Task: estimate the r2SCAN+D3(BJ) result for monoclinic AuAsS (Cm, no. 8).
Answer: ΔH<sub>f</sub> 0.1 eV atom⁻¹

Q: What does r2SCAN give for tetragonal Hf<sub>2</sub>WNi (P4/mmm, no. 123)?
A: The ΔH<sub>f</sub> is -0.1 eV atom⁻¹.

Q: What does LDA give for Rb2TiCl6 (P-3m1) (remark: doubtful: it includes the strain energy of another functional's geometry)?
A: The ΔH<sub>f</sub> is -2.0 eV atom⁻¹.
When Rb2TiCl6 (Fm-3m) is measured, the formation enthalpy is -1767 kJ/mol, or -2.035 eV/atom.

Q: What does SOGGA give for SiO2 (I4/m)?
A: The ΔH<sub>f</sub> is -2.7 eV atom⁻¹.
In the lab, SiO2 (phase not stated) shows a formation enthalpy of -911 kJ/mol.

Task: estimate the PBEsol result for Li6YLuAs4 (C2/m).
Answer: ΔH<sub>f</sub> -1.0 eV atom⁻¹

Task: estimate the PET-OMAD-S (machine-learned potential) result for tetragonal Cu<sub>2</sub>CaGeS<sub>4</sub> (I-42m, no. 121).
Answer: ΔH<sub>f</sub> -0.8 eV atom⁻¹

Q: What does HSE06 give for rhombohedral YGaO<sub>3</sub> (R32, no. 155) (remark: doubtful: it includes the strain energy of another functional's geometry)?
A: The ΔH<sub>f</sub> is -2.7 eV atom⁻¹.

Q: What does RPA@r2SCAN give for orthorhombic TaNiAl (Imma, no. 74)?
A: The ΔH<sub>f</sub> is -0.4 eV atom⁻¹.